DFT results

[rVV10] W3MoS6Te2 in #156: theoretical E_gap (HOMO-LUMO) = 0.000 eV
[HSE06] TiVO3 in #148, substitutional nitrogen on the oxygen site (N_O), 1 in every 24 substituted: theoretical E_gap (HOMO-LUMO) = 0.782 eV, total spin moment per cell = 1 Bohr magnetons, largest on-site spin moment = 2.412 Bohr magnetons
[AM05] In3Al3P5As in #1, neutral arsenic on the indium site (AsIn) (site 1 of 3), 24-atom supercell: theoretical E_gap (HOMO-LUMO) = 0.195 eV
[r2SCAN+rVV10] MoBr3 in Pmmn, neutral Br vacancy (site 3 of 4), 32-atom cell: theoretical E_gap (HOMO-LUMO) = 0.972 eV
[HSE06] YbMnSb2 in P4/nmm, Cd substituting for Sb (8-fold site), 1 in 16 (remark: 4f levels left out): theoretical E_gap (HOMO-LUMO) = 0.000 eV
[HSEsol] In4Al2P5As in #25, substitutional titanium on the aluminum site (TiAl) (site 1 of 2), 1 in every 4 substituted: theoretical E_gap (HOMO-LUMO) = 0.919 eV, largest on-site spin moment = 0.854 Bohr magnetons
[LC-ωPBE] Y6ZnGeN8 in #111, neutral yttrium self-interstitial (Y_i), 32-atom supercell: theoretical E_gap (HOMO-LUMO) = 3.693 eV, largest on-site spin moment = 0.122 Bohr magnetons
[HISS] calcium manganese pyrophosphate in #2, substitutional nitrogen on the oxygen site (NO) (site 7 of 7), 1 in every 28 substituted: theoretical E_gap (HOMO-LUMO) = 3.270 eV, total spin moment per cell = 19 Bohr magnetons, largest on-site spin moment = 4.497 Bohr magnetons
[HSE06] K3NaFe2O8 in #164, substitutional ruthenium on the iron site (RuFe), 1 in every 6 substituted: theoretical E_gap (HOMO-LUMO) = 2.062 eV, total spin moment per cell = 12 Bohr magnetons, largest on-site spin moment = 1.484 Bohr magnetons
[LDA] In3AlAs2Sb2 in #5, substitutional silicon on the aluminum site (SiAl), 1 in every 5 substituted: theoretical E_gap (HOMO-LUMO) = 0.000 eV
[r2SCAN+rVV10+SOC] Ni5AsTe2, P substituting for As in a sheet, 1 in 4: theoretical E_gap (HOMO-LUMO) = 0.000 eV
[BEEF-vdW] TiPt2S5Se in #156 (remark: doubtful: it relaxed to a cell whose proportions differ from the given one's by over 8%): theoretical E_gap (HOMO-LUMO) = 0.000 eV
[r²SCAN] TlCdCrCl6 in #149, neutral chlorine monovacancy (VCl), 27-atom supercell (remark: doubtful): theoretical E_gap (HOMO-LUMO) = 0.671 eV
[PBEsol] TaTe4 in C2/c, Ag substituting for Ta, 1 in 6: theoretical E_gap (HOMO-LUMO) = 0.000 eV
[r2SCAN+D3(BJ)] Hf3ZrS2Se6 in #156, substitutional nitrogen on the sulfur site (NS) (site 1 of 2), 1 in every 8 substituted: theoretical E_gap (HOMO-LUMO) = 0.000 eV, theoretical largest energy gap near the Fermi level = 0.231 eV
[HSE06] orthorhombic palladium diselenide, substitutional rhenium on the palladium site (RePd), 1 in every 8 substituted: theoretical E_gap (HOMO-LUMO) = 0.000 eV
[HSE06] ordered Cd0.625Hg0.375S in #156, substitutional tellurium on the sulfur site (TeS) (site 3 of 8), 1 in every 24 substituted: theoretical E_gap (HOMO-LUMO) = 1.012 eV
[WC] LiNbIrAl in #216: theoretical E_gap (HOMO-LUMO) = 0.043 eV
[revPBE0] Al3N2P in #8, neutral nitrogen monovacancy (VN) (site 4 of 4), 36-atom supercell: theoretical E_gap (HOMO-LUMO) = 1.022 eV, total spin moment per cell = 1 Bohr magnetons, largest on-site spin moment = 0.063 Bohr magnetons
[HSE06] ordered Sc0.4Al0.6N in #44, neutral aluminum monovacancy (VAl) (site 1 of 2), 50-atom supercell: theoretical E_gap (HOMO-LUMO) = 1.331 eV, total spin moment per cell = 3 Bohr magnetons, largest on-site spin moment = 0.600 Bohr magnetons
[PBEsol] ordered InP0.375As0.625 in #160, neutral arsenic monovacancy (VAs) (site 5 of 5), 48-atom supercell: theoretical E_gap (HOMO-LUMO) = 0.000 eV
[PBEsol] In4Ga3PAs6 in #1: theoretical E_gap (HOMO-LUMO) = 0.000 eV
[PBEsol] Cd7ZnSe5Te3 in P3m1, neutral Cd vacancy (site 5 of 7), 48-atom cell (remark: doubtful: the moment doesn't fit the electron count, so bands are partly filled on this k-mesh): theoretical E_gap (HOMO-LUMO) = 0.000 eV
[rVV10] CdI2-type silicon disulfide in #164, substitutional iron on the silicon site (FeSi), 1 in every 9 substituted: theoretical E_gap (HOMO-LUMO) = 0.000 eV